DFT-HSE06 run on ordered Sr0.5Ca0.5O2 (P2/c) finished: calculated band gap = 5.19 eV
r2SCAN+rVV10 run on ordered Ga0.75Al0.25P0.5Sb0.5 (Pmm2) (remark: doubtful) finished: mean electron mass = 0.17 m_e
PET-MAD-S 1.6 (machine-learned potential) run on FrRb2Ag3As2 (R-3m) (remark: without LO-TO splitting) finished: top optical phonon = 225 cm-1
DFT-PBEsol run on LiScC (F-43m), -2% uniaxial strain along [111] (remark: doubtful) finished: static permittivity = 18.6
rVV10 run on SO3 (sulphur trioxide) (P21/c), biaxially strained by +2% in the (010) plane finished: energy relative to the unstrained cell = 0.953 meV/atom, mean in-plane stress, positive in tension = 0.536 GPa
HSE12 run on InCu3 (I4/mmm) finished: volume = 14.3 Å³/atom
DFT-r2SCAN run on Zn5Rb (P6/mmm) finished: density = 5.692 g/cm³, mean distance to the nearest neighbour = 2.781 Å, lattice constant a = 5.766 Å, lattice constant c = 4.178 Å, mean distance from the Zn site to its first shell of neighbours = 2.742 Å
EAM (force field) run on Pd3MgCu2 (P-3m1) (remark: doubtful: it relaxed to a cell whose proportions differ from the given one's by over 8%) finished: elastic constant C44 = 21.71 GPa, Poisson's ratio (Hill average) = 0.386, longitudinal speed of sound in a polycrystal = 4.391 km/s, transverse speed of sound in a polycrystal = 1.893 km/s, elastic Debye temperature = 258.5 K